Q: What does r2SCAN give for Mg2Al2O5 (P-1)?
A: The volume is 9.5 Å³/atom.